DFT results

Sc<sub>2</sub>MoN<sub>4</sub> [P2<sub>1</sub>2<sub>1</sub>2, no. 18]; r2SCAN; theoretical minimum direct band gap: 1.79 eV
Y<sub>2</sub>MoO<sub>5</sub>(O<sub>2</sub>) [P2<sub>1</sub>/c, no. 14], spin-restricted; r2SCAN+rVV10; theoretical minimum direct band gap: 2.85 eV
Cs<sub>4</sub>NaAgBi<sub>2</sub> [C2/m, no. 12]; r2SCAN; theoretical minimum direct band gap: 0.96 eV
CuAlBPN<sub>4</sub> [I-4, no. 82]; HSE06; theoretical minimum direct band gap: 4.20 eV
CaCl<sub>2</sub>F<sub>8</sub> [P4/mcc, no. 124]; HSE06; theoretical minimum direct band gap: 5.44 eV
Be3WN4 [Pmc21]; HSE06; theoretical minimum direct band gap: 1.38 eV
In2GeS5 [C2/m]; r2SCAN; theoretical minimum direct band gap: 1.68 eV
CaY2HfSe6 [C2/m]; r2SCAN; theoretical minimum direct band gap: 2.16 eV
TlCoO2 [Cmc21]; HSE06; theoretical minimum direct band gap: 2.42 eV
Ni2GeO4 [Fd-3m]; r2SCAN+U; theoretical minimum direct band gap: 2.82 eV
Fe2Nb4O13 [Cmmm]; HSE06; theoretical minimum direct band gap: 1.77 eV
HgFeMoO<sub>4</sub> [I-4m2, no. 119]; r2SCAN+U; theoretical minimum direct band gap: 2.21 eV
MgBe<sub>6</sub>C<sub>2</sub>N<sub>2</sub> [R3m, no. 160]; HSE06; theoretical minimum direct band gap: 2.81 eV
NaSc₂O₂(PO₄) [P1̄, #2], treated as non-magnetic; r2SCAN+rVV10; theoretical minimum direct band gap: 4.99 eV
NiTaO<sub>4</sub> [I4<sub>1</sub>md, no. 109]; HSE06; theoretical minimum direct band gap: 2.38 eV; calculated density: 7.88 g/cm3; formation energy with respect to competing phases: 134 meV per atom
TeSeO<sub>4</sub> [P2<sub>1</sub>, no. 4]; HSE06; theoretical minimum direct band gap: 4.56 eV
MnHf(BO<sub>3</sub>)<sub>2</sub> [R-3, no. 148]; r2SCAN+U; theoretical minimum direct band gap: 4.36 eV
Ge<sub>2</sub>Se<sub>5</sub> [C2/c, no. 15]; r2SCAN+rVV10; theoretical minimum direct band gap: 1.14 eV
BaLa<sub>3</sub>Y<sub>2</sub>ScHfO<sub>12</sub> [P2<sub>1</sub>, no. 4]; HSE06; theoretical minimum direct band gap: 6.02 eV; theoretical band gap with SOC: 5.99 eV
Ca<sub>4</sub>Ru<sub>3</sub>SbO<sub>14</sub> [R-3m, no. 166]; HSE06; theoretical minimum direct band gap: 0.88 eV
CrVO(PO<sub>4</sub>) [C2/c, no. 15]; HSE06; theoretical minimum direct band gap: 2.04 eV
BiCu4O3 [P21/c]; r2SCAN+rVV10; theoretical minimum direct band gap: 0.74 eV
La<sub>2</sub>SnO<sub>5</sub> [P-3m1, no. 164]; r2SCAN+rVV10; theoretical minimum direct band gap: 0.48 eV
BiPtTiO6 [P312]; r2SCAN+rVV10; theoretical minimum direct band gap: 0.78 eV
B<sub>28</sub>C<sub>3</sub> [P1, no. 1]; HSE06; theoretical minimum direct band gap: 2.84 eV
Be2C [Fm-3m]; HSE06; theoretical minimum direct band gap: 5.14 eV
Mo<sub>2</sub>SiO<sub>5</sub> [R32, no. 155]; HSE06; theoretical minimum direct band gap: 1.86 eV; calculated density: 5.11 g/cm3
Ga<sub>4</sub>Ge<sub>3</sub> [P6<sub>3</sub>/m, no. 176]; r2SCAN; theoretical minimum direct band gap: 0.41 eV
Th3Ni3Bi4 [I-43d]; HSE06; theoretical minimum direct band gap: 1.17 eV; theoretical band gap with SOC: 0.81 eV
KCrSe2 [Fd-3m]; HSE06; theoretical minimum direct band gap: 1.66 eV
SrCu<sub>4</sub>O<sub>3</sub> [Pbcn, no. 60]; r2SCAN; theoretical minimum direct band gap: 1.64 eV
SrAg<sub>2</sub>Se<sub>2</sub> [I4<sub>1</sub>/amd, no. 141]; HSE06; theoretical minimum direct band gap: 2.68 eV